Computed values

crystal  symmetry  case  theory  result
tantalum iron phosphide Ta4FeP  No. 124  (110)-oriented surface, terminated by a half-occupied layer of Ta over Ta, FeP, Ta, 2 Ta and Ta  DFT-r2SCAN  surface relaxation Δz of the outer Ta atoms (relative to the slab center, outward positive) -0.30 Å
yttrium copper oxide Y3CuO6  No. 2  (1-10)-oriented surface, terminated by O over O and O  DFT-r2SCAN  surface relaxation Δz of the outer O atoms (relative to the slab center, outward positive) -0.06 Å
SrAg2NiF6  P21/c  (10-1) surface, ending in F over F, F and Ag  r²SCAN+U  surface relaxation Δz of the outer F atoms (relative to the slab center, outward positive) -0.43 Å
(11-1)-oriented palladium(II) selenate surface  No. 15  terminated by SeO2 over O  DFT-r2SCAN  surface relaxation Δz of the outer Se atoms (relative to the slab center, outward positive) -0.16 Å
(111)-oriented Heusler Ru2CrGe surface  -  terminated by a half-occupied layer of Ge over Ru  DFT-r2SCAN  surface relaxation Δz of the outer Ge atoms (relative to the slab center, outward positive) -0.18 Å
(110)-oriented GeSiS3 surface  No. 14  terminated by Ge over 2 S  r²SCAN+rVV10  surface relaxation Δz of the outer Ge atoms (relative to the slab center, outward positive) 0.07 Å
(100)-oriented calcium selenate surface  No. 64  terminated by O over CaSeO2  DFT-r2SCAN  surface relaxation Δz of the outer O atoms (relative to the slab center, outward positive) 0.01 Å
cerium aluminum carbide Ce3AlC  No. 221  (111)-oriented surface, terminated by a half-occupied layer of C over Ce3Al  DFT-r2SCAN  surface relaxation Δz of the outer C atoms (relative to the slab center, outward positive) -0.60 Å